| crystal | space group | system | theory | remark | result |
|---|---|---|---|---|---|
| Ni | Fm-3m | O trapped at a vacancy, ferromagnetic, vacancies in equilibrium, under 1 bar each of H2O and H2, if no compound forms | RPBE | not checked against measurements | base-10 logarithm of the solid solubility of oxygen at 100 °C in atoms per matrix atom -44.0; base-10 logarithm of the solid solubility of oxygen at 400 °C in atoms per matrix atom -24.8; base-10 logarithm of the solid solubility of oxygen at 800 °C in atoms per matrix atom -15.7 |
| Be–Cs pair (neutral atoms, isolated) | - | lowest of the calculated electronic states | scalar-relativistic r2SCAN | - | HOMO level at 2.6 Å separation -2.08 eV; HOMO level at 2.8 Å separation -1.93 eV; HOMO level at 3 Å separation -1.80 eV; HOMO level at 3.25 Å separation -2.26 eV |
| Te–Cs pair (neutral atoms, isolated) | - | head-on impact, CM-frame energies, lowest electronic state obtained | scalar-relativistic LDA | not checked against measurements | turning-point distance for a collision energy of 1000 eV 0.748 Å; turning-point distance for a collision energy of 3000 eV 0.536 Å |
| fcc Rh(221) with a flat, clean surface | - | primitive surface cell | PBEsol + Boltzmann transport | the same calculation in r2SCAN missed its lab check | non-specularity 1 − p of electron scattering (0 if specular) 0.795; surface-scattering contribution to the resistivity–thickness product per surface, thick-film limit, averaged over current directions 4.42 μΩ cm nm; thickness-normalized surface resistivity contribution, Δρ·t per surface, thick film, [1-10] current direction 3.50 μΩ cm nm; thickness-normalized surface resistivity contribution, Δρ·t per surface, thick film, [11-4] current direction 5.33 μΩ cm nm; diffuse scattering fraction 1 - p before relaxation (0 for specular scattering) 0.768; surface-scattering contribution to the resistivity–thickness product per surface, thick-film limit, for fully diffuse scattering (p = 0) 5.56 μΩ cm nm |
| dissociation step *Ir(PF3)3 → *Ir(PF3)2 + *PF3 on the (110) facet of IrAl terminated by both Al and Ir | - | - | r2SCAN+rVV10//rev-vdW-DF2 | the same calculation in rev-vdW-DF2 missed its lab check; a lower path, on which other bonds change too, may exist | activation energy (E_a) relative to the adsorbed reactant state 1.03 eV |
| Si-terminated C54 TiSi2(010) with one adsorbed Cl atom per cell | - | cut with its top layer 0.72 Å above the next (Ti) layer, 163 Å² surface cell, with a the shortest axis and c the longest | r2SCAN | the bare face reconstructs in this cell | d_Ti-Cl (mean, added atom–substrate bonds) 2.26 Å |
| wurtzite-structured Al0.67Sc0.33N(0001) thin film with zirconium (0001) top and bottom electrodes shorted together | - | 8 cation planes thick, ordered alloy with zigzag chains of the rarer cation, hcp Zr strained to fit the film, single domain, at the interface that the polarization points toward | r2SCAN+rVV10 | not checked against measurements; an interface reacted | number of contacts per unit area between film Sc and electrode Zr atoms 10.9 per nm²; length of the shortest contact between scandium in the film and zirconium in the electrode 3.21 Å; average contact length d_avg from scandium in the film to zirconium in the electrode 3.23 Å |
| amorphous InGaZnO4 | - | Ga atom (bonded to 5 O; 3.42 Å from the defect) at an O vacancy (charge +2; the missing O was bonded to 3 In and 1 Zn; nearest metals In at 2.2 Å, In at 2.4 Å, Zn at 2.5 Å, In at 2.5 Å and Zn at 3.1 Å) | HSE06 on r2SCAN geometries | such values missed their lab check; a learned potential made the glass | C_Q (e²qQ/h) of ⁷¹Ga -23.4 MHz |